Computed values

r2SCAN+rVV10 predicts that one triplet O2 molecule in CH₂-bridged OSG (SiCOH) with CH₂ at 25% of the bridging sites (modeled as Si₃₂C₁₆O₄₈H₃₂) (static structure, most stable location in one simulation box, center-to-nearest-atom distance in undisturbed glass: 2.62 Å, shortest contact: O···H 2.57 Å) (remark: the glass is a bond-switching model; the search can miss sites where the gas takes an electron or reacts) has a q_Bader(molecule) of -0.02 e, a spin moment on the molecule normalized to the free-molecule value of 0.99, a bond length r of the molecule of 1.224 Å, a greatest distance moved by any atom of the glass of 0.13 Å and a glass deformation energy E_def of 0.00 eV.

r2SCAN+rVV10 gives one H2O molecule in amorphous Si₄₀O₇₀ (SiOₓ, x = 1.75) (TS geometry at one supercell's bottleneck, ringed by 7 Si and 6 O atoms and centred 2.37 Å from the nearest atom of the empty host, with a closest H–O contact of 1.94 Å) (remark: the glass is a bond-switching model) a q_Bader(molecule) of 0.00 e, a max. bond length (molecule) of 0.968 Å, a greatest distance moved by any atom of the glass of 0.25 Å and a glass deformation energy E_def of 0.26 eV.